Within r²SCAN, P incorporated in place of trivalent C (bonded to three Si) near the interface between SiO₂ and basal-plane 4H-SiC (at a depth of 0.9 Å in 4H-SiC, measured from interface 2 between its C face (0001̄) and SiO₂) (remark: one site in one model; shallow levels aren't counted) is found to have an equilibrium defect charge for any Fermi-level position in the band gap of 4H-SiC of 0.00 e.